DFT results

With SCAN0, we obtain for Mn on the Al site in cubic aluminum nitride (space group F-43m) (1 in 27) a net magnetic moment of the simulation cell (spin only) of 4 μB and a maximum spin magnetic moment on a single atom of 3.792 μB.
Calculations on a neutral vacant S site (site 5 of 7) in triclinic TaW3S7Te (space group P1) (24-atom cell) with rVV10 (remark: doubtful: it relaxed to a cell whose proportions differ from the given one's by over 8%) yield a DOS within ~0.4 eV of EF of 0.321 states/eV per atom.